We ran DFT-HSE06 on a defect pair of Cl on the Se site and Re on the W site in 2H-WSe2 and found that its (+/2+) thermodynamic transition level above the valence band edge is 0.23 eV, its (+/2+) thermodynamic transition level below the conduction band edge is 1.22 eV, its (0/+) thermodynamic transition level above the valence band edge is 0.71 eV and its (0/+) thermodynamic transition level below the conduction band edge is 0.74 eV. When diffusion of interstitial Ar in diamond-cubic Si (space group Fd-3m) (q = 0) is calculated with DFT-r2SCAN, the Em (3D) is 1.18 eV. We ran r2SCAN+rVV10 on a random substitutional alloy of HfSe1.259S0.741 (space group P-3m1) and found that its average Hf–S bond length is 2.54 Å and its average Hf–Se bond length is 2.67 Å. When a Te vacancy defect in ordered AgAlTe0.5Se1.5 (space group C2) is calculated with DD-RSH-CAM, the (0/2+) thermodynamic transition level above the valence band edge is 1.16 eV, the (0/2+) thermodynamic transition level below the conduction band edge is 1.55 eV, the (-/0) thermodynamic transition level above the valence band edge is 1.80 eV, the (-/0) thermodynamic transition level below the conduction band edge is 0.91 eV, the (2-/-) thermodynamic transition level above the valence band edge is 2.38 eV and the (2-/-) thermodynamic transition level below the conduction band edge is 0.33 eV.